Simulation summary

| Formula | Space group | System | Theory | Remark | Result | observed |
|---|---|---|---|---|---|---|
| Al₂RhPt | P4/mmm | pressure: 12 GPa | DFT (PBEsol) | - | a-axis length 3.034 Å; unit-cell parameter c 5.668 Å; crystallographic density D_x 11.20 g cm⁻³; avg. NN distance r_NN 2.561 Å; average distance from the Pt site to its 8 nearest neighbors 2.592 Å | - |
| InN | F-43m | - | GFN1-xTB (tight binding) | - | shear sound speed (polycrystalline) 2.229 km/s; θ_D^el 287.0 K | InN (P63mc): Debye temperature = 660 K (calorimetric, fit over narrow temperature range, heat capacity Debye fit) |
| Ti₂PbCaO₅S | Amm2 | pressure: 2.5 GPa | DFT (PBE) | - | average volume per atom 14.7 Å³/atom | - |
| TiZrPb₂O₆ | P4mm | - | DFT (r2SCAN) | - | average volume per atom 13.8 Å³/atom | - |
| Fe₄DyLu | F4̄3m | -1.2% isotropic strain within the (001) plane | MACE-MPA-0 (machine-learned potential) | - | E_strained − E_unstrained 2.360 meV atom⁻¹; mean in-plane normal stress in the tension-positive convention -2.008 GPa | - |
| Bi₂SbTe₃ | P3̄m1 | - | rev-vdW-DF2 | - | average volume per atom 33.9 Å³/atom | - |
| SrPbHfTiO6 | I-4 | - | DFT (PBE) | doubtful | conduction-band effective mass 0.85 m0 | - |
| MoNbHf₂C₄ | R3m | - | MS2 | doubtful: it includes the strain energy of another functional's geometry | E_form -0.60 eV atom⁻¹ | - |